SevenNet-l3i5 (machine-learned potential) predicts that KTlCl2 [P-3m1] has a lowest Γ-point phonon frequency excluding acoustic modes (imaginary reported as negative) of 25.70 cm^-1.

DFT-PBEsol gives the sodium lithium copper oxide NaLi2CuO2 [I4mm, No. 107] (+1.5% biaxial strain in the (001) plane) an elastic strain energy of 1.069 meV per atom and a mean in-plane normal stress in the tension-positive convention of 1.247 GPa.

DFT-PBEsol predicts that the lead hafnium titanium oxide Pb2HfTiO6 [P4mm, No. 99] has a compression modulus of 130 GPa.

DFT-r2SCAN predicts that the hafnium molybdenum nitride Hf2MoN3 [Immm, No. 71] (at 12 GPa) has a volume per atom of 11 A^3/atom.